| Compound | Symmetry | System | Theory | Average distance between the defect Mg and its 4 neighbouring Si atoms in a supercell of 64 lattice sites sampled at a single k-point [Å] | net spin magnetic moment [μ_B] |
|---|---|---|---|---|---|
| diamond cubic Si | Fd$\bar{3}$m, #227 | Mg$_{Si}$, charge 0, C3v but nearly Td symmetry | DFT-r2SCAN | 2.559 | 2 |